First-principles data

- Rb4V2O7 [No. 12]: r2SCAN+U net spin moment 0.00 Bohr magnetons per atom
- La2Hg3 [No. 139]: DFT (r2SCAN) K_0 57 GPa
- Pd7SbAs2 [I4/mmm]: DFT (r2SCAN) net spin moment 0.00 Bohr magnetons per atom
- Ca3SnF2 [No. 63]: AMSET without the carriers' screening of phonons (r2SCAN's bands fitted to HSE06's, with spin-orbit coupling) POP share of the total hole scattering rate at 600 K (pure crystal) 94 %, best-to-worst-axis S²σ ratio at 600 K from AMSET, at the hole concentration that maximises the best-axis S²σ 13.7, (S²σ)_max for hole doping along the highest-PF axis (AMSET, T = 600 K) 8.5 μW/(cm K²), AMSET electrical conductivity at 600 K for a hole concentration of 10¹⁹ cm⁻³ 4 S/cm, hole mobility at p = 10¹⁹ cm⁻³ and 600 K (AMSET) 2 cm2/V·s
- (11-20) YBiO3 surface [No. 161]: DFT (r2SCAN) (remark: perhaps lowered by a distortion) surface energy σ 0.88 J/m^2
- (210) Ta4NiAl surface [No. 124], no spin: DFT (r2SCAN) surface energy σ 2.94 J/m^2
- Ni3O4 [No. 65]: r2SCAN+U largest site-resolved magnetic moment 1.66 μ_B, J_s 0.00 T, magnetic energy difference ΔE = E_other − E_FM (lowest-energy other order) -105 meV per magnetic atom
- Pr2Nd3Se6 [No. 12]: rev-vdW-DF2 density ρ 6.30 g/cm³, formation energy with respect to competing phases 3 meV per atom, density of states at the Fermi energy 0.42 per eV per atom